Calculated properties

[r2SCAN meta-GGA] NbAu5 [Cmmm, #65], -2.4% uniaxial strain along [001]: lattice constant a = 4.398 Å, lattice constant b = 12.28 Å, lattice constant c = 3.910 Å, density = 16.94 g/cm³, mean distance to the nearest neighbour = 2.804 Å, shortest distance from Au to its first shell of neighbours = 2.801 Å
[WC] NbRhSi [F-43m, #216]: formation energy = -0.66 eV/atom
[PET-OMAD-S (machine-learned potential)] Zr8CuRuRh2 [I4/mmm, #139]: formation energy = -0.42 eV/atom
[r2SCAN meta-GGA] ZnGePSb [Cc, #9]: formation energy = -0.14 eV/atom
[r2SCAN meta-GGA] Ga2S2Te [I41md], +1.5% biaxial strain in the (110) plane: volume = 26.6 Å³/atom
[HSE06 hybrid DFT] CaAl2Ga2O7 [P-1]: calculated band gap = 5.13 eV
[EAM (force field)] Au2Cu3 [R-3m, #166]: bulk modulus = 131 GPa
[optB88-vdW] BaPt2In [R-3m, #166]: formation energy = -0.73 eV/atom
[DFT (PBEsol)] KIn2 [Imma, #74]: lowest optical phonon at the zone centre (negative if imaginary) = 54.82 cm⁻¹
[DFT (PBEsol)] ordered Hf0.5Ti0.5B2 [Immm, #71]: formation energy = -1.08 eV/atom
[PET-OMat-S (machine-learned potential)] Ba2FeTaO6 [Fm-3m, #225] (remark: not the ground state; without LO-TO splitting): highest zone-center phonon frequency = 732 cm-1
[DFT (PBEsol)] ordered Mg0.5Hg0.5InF5 [P-1, #2]: bulk modulus = 34 GPa
[DFT (PBEsol)] ordered Mn2Ga0.5Al0.5 [Cmmm, #65], -3.6% biaxial strain in the (001) plane: lowest optical phonon at the zone centre (negative if imaginary) = 208.3 cm⁻¹
[vdW-DF3-opt2] Ta3N2 [R-3c]: calculated band gap = 0.00 eV
[OFR2] AgAs3 [R-3m, #166]: calculated band gap = 0.00 eV
[HSE06 hybrid DFT] ordered PbS0.8Se0.2 [I4/mmm, #139]: calculated smallest direct gap = 0.771 eV